DFT results

| crystal | system | method | remark | segregation energy from a substitutional site in bulk Ta (negative if bound) (most stable site) [eV] |
|---|---|---|---|---|
| Cu impurity at the Sigma 3 (112) symmetric tilt boundary about [1-10] in bcc Ta | one solute per 0.80 nm² of boundary area | r²SCAN | this method missed its lab check | -0.07 |